DFT results

Within LAK, MoWTeS3 in #156 (remark: doubtful: it includes the strain energy of another functional's geometry) is found to have a ΔH_mix relative to WMoTe4 (P-6m2) and WMoS4 (P-6m2) of 41.54 meV per atom.